Computed values

quartz-type germanium oxide, Y$_{\mathrm{Ge}}$–F$_{\mathrm{O}}$ center, charge +1, spin 1/2, about C1 symmetry, nucleus: Ge with 4 O at 1.73 to 1.74 Å, 4.41 Å from the atom with the most spin by PBEsol on HSE06 geometries → germanium-73 quadrupole coupling constant (QCC) 6.01 MHz, Voronoi spin population of the atom 0.000 electrons